Calculated properties

Crystal	Symmetry	Method	E_f [eV/atom]
ordered BiSb0.5As0.5	#166	r²SCAN+rVV10	0.04
CH3Br	#36	r²SCAN+rVV10	-0.19
ScMo2B2	#127	r²SCAN	-0.46
Tl3Ca2CeSe6	C2/m	r²SCAN+rVV10	-1.37
NaTl2AsCl6	#148	r²SCAN+rVV10	-1.25
CrTi3Se8	R-3m	r²SCAN+rVV10	-1.13
Zr2MoPd	P4/mmm	r²SCAN	-0.41
LaPdZn	#189	r²SCAN	-0.71